[ωB97M(2) with measured sublimation enthalpies] reaction Mo((CH3)3CN)2(N(CH3)2)2(g) + 3 CH3CH(CH3)OH(g) → Mo(s) + 3 CH3C(CH3)O(g) + 4 CH3NCH2(g) + 4 CH4(g) (remark: the same calculation in ωB97M-V missed its lab check): enthalpy of reaction at 298 K = 3.21 eV
[ωB97M-V with measured sublimation enthalpies and rev-vdW-DF2's formation energy of the solid] reaction Rh(acac)(CO)2(g) + 1/2 [AlCl3]2(g) + 2 H2(g) → RhAl(s) + CH3CCC(CH3)O(g) + 2 CO(g) + 3 HCl(g) + H2O(g), acac: acetylacetonate (remark: this method missed its lab check): enthalpy of reaction at 298 K = 3.58 eV
[ωB97M(2) with measured sublimation enthalpies] reaction Rh(hfac)(CO)2(g) + 4 O3(g) + 1/2 H2(g) → Rh(s) + CF3CHO(g) + CF2O(g) + 2 CO2(g) + 2 CO(g) + 4 O2(g) + HF(g), hfac: hexafluoroacetylacetonate (remark: the same calculation in ωB97M-V missed its lab check): enthalpy of reaction at 298 K = -15.28 eV
[CCSD(T) with measured sublimation enthalpies and rev-vdW-DF2's formation energy of the solid] reaction TiCl4(g) + 7/2 [AlH(CH3)2]2(g) → TiAl2(s) + 4 Al(CH3)2Cl(g) + AlH2(CH3)(g) + 5 CH4(g): enthalpy of reaction at 298 K = -1.81 eV
[ωB97M-V with measured sublimation enthalpies] reaction 1/2 [RuF5]2(g) + 5/8 Si2H6(g) → Ru(s) + 5/4 SiF4(g) + 15/8 H2(g) (remark: this method missed its lab check): enthalpy of reaction at 298 K = -11.67 eV
[ωB97M-V with measured sublimation enthalpies and rev-vdW-DF2's formation energy of the solid] reaction TiI4(g) + 4/3 SiH3N(CH3)2(g) → TiSi(s) + 1/3 SiI4(g) + 4/3 HN(CH3)2(g) + 8/3 HI(g) (remark: this method missed its lab check): enthalpy of reaction at 298 K = 0.96 eV
[ωB97M(2) with measured sublimation enthalpies] reaction Ir(acac)(CO)2(g) → Ir(s) + C2H4(g) + 1/2 C2H2(g) + 4 CO(g) + H2(g), acac: acetylacetonate (remark: the same calculation in ωB97M-V missed its lab check): enthalpy of reaction at 298 K = 4.75 eV
[CCSD(T) with measured sublimation enthalpies and rev-vdW-DF2's formation energy of the solid] the reaction 3 Ir(Me-amd)(CO)2(g) + 5 SiH4(g) → Ir3Si5(s) + 3 CH3CHNCH3(g) + 3 HCN(g) + 6 CO(g) + 23/2 H2(g), Me-amd: N,N'-dimethylacetamidinate: enthalpy of reaction at 298 K = 0.27 eV
[ωB97M(2) with measured sublimation enthalpies and rev-vdW-DF2's formation energy of the solid] reaction 3 Mo(CO)6(g) + 2 SiH2Cl2(g) → Mo3Si(s) + SiCl4(g) + 18 CO(g) + 2 H2(g) (remark: the same calculation in ωB97M-V missed its lab check): enthalpy of reaction at 298 K = 7.70 eV
[CCSD(T) with measured sublimation enthalpies and rev-vdW-DF2's formation energy of the solid] reaction of gaseous Ni(CH2CHCH2)2 with 6 SiH2I2(g) to give solid NiSi2, 4 SiHI3(g), 2 CH3CHCH2(g) and 3 H2(g): enthalpy of reaction at 298 K = -3.02 eV
[ωB97M-V with measured sublimation enthalpies and rev-vdW-DF2's formation energy of the solid] the reaction CoCp2(g) + 13/4 Al(C2H5)3(g) → CoAl(s) + 9/4 Al(C2H5)2Cp(g) + 11/8 C2H4(g) + 13/4 C2H6(g) (remark: this method missed its lab check): enthalpy of reaction at 298 K = -3.31 eV
[ωB97M(2) with measured sublimation enthalpies and rev-vdW-DF2's formation energy of the solid] reaction 2 Ru(EtCp)2(g) + 3 SiH2I2(g) → Ru2Si3(s) + 4 cyclo[C(CHCH3)CHCHCHCH](g) + 5 H2(g) + 3 I2(g) (remark: the same calculation in ωB97M-V missed its lab check): enthalpy of reaction at 298 K = 7.42 eV